DFT results

We ran DFT (r2SCAN) on Na4Ga3Si3O12Br sodalite and found that its main component Vzz of the EFG tensor at Na is 0.188 ×10²¹ V/m², its EFG asymmetry parameter η at the Na site is 0.00, its magnitude of CQ(Na) is 0.472 MHz, its highest nuclear quadrupole resonance frequency of sodium is 0.236 MHz, its main component Vzz of the EFG tensor at Ga is -0.99 ×10²¹ V/m² and its EFG asymmetry parameter η at the Ga site is 0.00.

We ran DFT (r2SCAN) on orthorhombic LaNi3Ir2 in No. 65 and found that its main component Vzz of the EFG tensor at La is -6.90 ×10²¹ V/m², its EFG asymmetry parameter η at the La site is 0.79, its magnitude of CQ(La) is 34.3 MHz and its highest nuclear quadrupole resonance frequency of lanthanum is 6.86 MHz.